Computed values

| Compound | Symmetry | Method | Result |
|---|---|---|---|
| rhombohedral NpCa2LiO6 | R3 | r2SCAN meta-GGA | nearest neighbours (Np–O) 2.01 Å; nearest neighbours (Li–O) 2.13 Å; nearest neighbours (Ca–O) 2.32 Å |
| cubic BiRb3Se3 | P213 | r2SCAN+rVV10 | electron density of states mass 8.7 m_e; effective density of conduction states at 300 K 6.4e+20 per cm³; distance to the next conduction band 0.00 eV; hole mass 9.8 m_e; hole density of states mass 13 m_e; effective density of valence states at 300 K 1.1e+21 per cm³ |